DFT results

Crystal & Space group & Functional & Result \\
\hline
GaLaSi2 & P-3m1 & r2SCAN & states at the Fermi level 0.38 per eV per atom \\
In20Ni11Y4 & C2/m & r2SCAN & unscreened plasma energy of free electrons 3.37 eV; least unscreened plasma energy over polarisations 1.88 eV; lowest plasmon 12.64 eV; sunlight absorbed by an opaque piece 41 %; daylight through a 10 nm film 23 %; width of hyperbolic range 0.00 eV \\